Simulation summary

Compound; System; Functional; Remark; Initial-state Zn 1s binding energy relative to the average for zinc in the defect-free film [eV]; Zn 1s BE shift (initial state only, same atom, defective minus pristine) [eV]
InGaZnO4 in the amorphous state; "Zn atom (bonded to 5 O; 3.73 Å from the defect) at an O vacancy (charge +2; the missing O was bonded to 2 In, 1 Ga and 1 Zn; nearest metals Ga at 2.2 Å, Zn at 2.4 Å, In at 2.4 Å, In at 3.0 Å and Zn at 3.4 Å)"; r²SCAN; "not checked against measurements; a learned potential made the glass; without the cell's charged background, about 0.2 eV higher per unit of positive charge; with the core hole its sign may differ"; -0.08; 0.12